Within HSE06@PBE, ordered MoS₀.₂₅Se₁.₅Te₀.₂₅ (space group Pm, monoclinic) (under uniaxial strain of +3% in the [010] direction) is found to have a calculated electronic band gap of 1.02 eV.
BSbO₄ (space group P6₄22, hexagonal) was studied in PBE, where its electron band mass equals 0.41 m_0.
Within PBEsol, SrAl₂SnO₆ (space group I-42m, tetragonal) is found to have an enthalpy of formation of -2.54 eV per atom.
ordered CdS₀.₅Te₀.₃₇₅Se₀.₁₂₅ (space group P3m1, trigonal) was studied in PBE, where its calculated electronic band gap equals 0.17 eV.
Within PW91, TiSi₂O₆ (space group C222, orthorhombic) (fixed GeSi₂O₆ cell) is found to have a calculated electronic band gap of 4.47 eV.
Within PBE, Ta₂CuAl (space group Pmmm, orthorhombic) is found to have an enthalpy of formation of -0.06 eV per atom.
Within LDA, HgZn₂Se₃ (space group Immm, orthorhombic) is found to have an enthalpy of formation of -0.31 eV per atom.
Within r2SCAN, PtNi₃Al₄ (space group P4/mmm, tetragonal) is found to have an a-axis lattice constant of 2.881 Å, a cell parameter along the c axis of 11.94 Å, a D_calc of 8.026 g/cm3 and a mean distance to the closest neighbouring atom of 2.506 Å.
HfZr₂N₃ (space group P-3m1, trigonal) (under uniaxial strain of +0.75% in the [0001] direction) was studied in CHGNet 0.3.0 (machine-learned potential), where its energy relative to the unstrained structure equals 0.282 meV per atom and its stress along the uniaxial loading direction (positive for tension) equals 0.919 GPa.
Within LDA, SbVS₄ (space group P3m1, trigonal) is found to have a magnetization M of 0.17 μB/atom.
Within PBE+D3(BJ), MoNb₃S₄Se₄ (space group P3m1, trigonal) is found to have a magnetization M of 0.02 μB/atom.
Within PET-MAD-S 1.6 (machine-learned potential), TaNbO₅ (space group Pmn2₁, orthorhombic) (+0.8% isotropic strain within the (001) plane) is found to have an energy relative to the unstrained structure of 1.355 meV per atom and a ⟨σ∥⟩ (tension positive) of 1.894 GPa.